DFT results

r2SCAN+rVV10 gives V2Se3 (C2/m, #12) a shear modulus of 25.1 GPa, a Young's modulus of 62.0 GPa, a Poisson ratio of 0.24, a density of 5.57 g/cm³, a hydrostatic bulk modulus of 31.9 GPa and a universal anisotropy index of 8.1.
r2SCAN meta-GGA predicts that MoNiIr2 (Pmmn, #59) has a shear modulus of 137 GPa, a Young's modulus of 360 GPa, a Poisson ratio of 0.31, a density of 16.5 g/cm³, a hydrostatic bulk modulus of 323 GPa and a universal anisotropy index of 0.15.